Simulation summary

[r2SCAN] ordered Mg0.2Cd0.8S0.4Se0.6 [R3m]: formation energy = -0.9 eV/atom
[r2SCAN] MnAlSn [Pnma]: formation energy = 0.2 eV/atom
[HSE06] tin aluminum tantalum oxide Sn2AlTaO6 [R-3]: formation energy = -2.1 eV/atom
[r2SCAN] intermetallic SrMgIrGa [R3m]: formation energy = -0.4 eV/atom
[r2SCAN+rVV10] RbBiSTe [R3m]: formation energy = -0.8 eV/atom
[vdW-DF2] Sc6SbAs3Se2 [C2]: formation energy = -1.3 eV/atom
[r2SCAN] baddeleyite-type NbNO [P21/c]: formation energy = -2.0 eV/atom
[r2SCAN] PbCd4Te2Se3 [Cm]: formation energy = -0.6 eV/atom
[HSE06] SrBaNH [R3m]: formation energy = -0.6 eV/atom
[PET-OMat-S (machine-learned potential)] Nb3V2CN4 [P3m1]: formation energy = -0.9 eV/atom
[HSE06] SrSF6 [C2/m]: formation energy = -2.3 eV/atom
[GAM] SrMgTl2Cl6 [R-3]: formation energy = -1.7 eV/atom
[PBEsol] AuSbSe2 [R-3m]: formation energy = -0.1 eV/atom
[vdW-DF3-opt1] ordered Mg0.25Hg0.5Zn0.25S [I-42m] (remark: doubtful: it includes the strain energy of another functional's geometry): formation energy = -0.7 eV/atom
[r2SCAN] barium hafnium palladium oxide Ba2HfPdO6 [Fm-3m]: formation energy = -2.6 eV/atom
[PET-OMAD-S (machine-learned potential)] barium copper phosphide BaCuP [P-6m2]: formation energy = -0.8 eV/atom
[SCAN] titanium nickel phosphide TiNi2P2 [I4/mmm] (remark: doubtful: it includes the strain energy of another functional's geometry): formation energy = -0.7 eV/atom
[HSE06] intermetallic Mg2CdAu3Zn2 [Immm]: formation energy = -0.3 eV/atom
[HSE06] intermetallic CoNi2Cu [P4/mmm]: formation energy = 0.0 eV/atom
[PET-OMAD-S (machine-learned potential)] HgZn3Se2Te2 [Cm]: formation energy = -0.4 eV/atom
[rVV10] Zr2TiS5Se [Cm]: formation energy = -1.5 eV/atom
[r2SCAN] Nb3C2As [P63/mmc]: formation energy = -0.7 eV/atom
[LDA] KScSSe [P3m1] (remark: doubtful: it includes the strain energy of another functional's geometry): formation energy = -1.7 eV/atom
[SevenNet-0+D3(BJ) (machine-learned potential)] KCdSbCl6 [P312]: formation energy = -1.4 eV/atom
[r2SCAN+D3(BJ)-ATM] CsAlBiH [P3m1]: formation energy = -0.4 eV/atom
[rev-vdW-DF2] intermetallic Sr2CoIrIn4 [Amm2] (remark: doubtful: it includes the strain energy of another functional's geometry): formation energy = -0.3 eV/atom
[LDA] intermetallic Fe2CuAl3 [P4/mmm] (remark: doubtful: it includes the strain energy of another functional's geometry): formation energy = -0.4 eV/atom
[WC] intermetallic Y2CuAu [Fm-3m]: formation energy = -0.6 eV/atom
[MACE-MPA-0 (machine-learned potential)] NaLi2Ac3Sb3H3 [R3]: formation energy = -0.8 eV/atom
[WC] intermetallic Ca3PtAl3Sn2 [P-62m]: formation energy = -0.7 eV/atom
[LDA] titanium nickel phosphide TiNiP [P63/mmc]: formation energy = -1.0 eV/atom
[RPA@r2SCAN] LiBaAs [P-6m2]: formation energy = -1.1 eV/atom